First-principles data

Calculations on the (110) surface of Sc2HfIn3 (P4/mmm) (8.9 Å film) with HSE12s (remark: doubtful: it includes the strain energy of another functional's geometry) yield a surface energy γ of 1.13 J m⁻².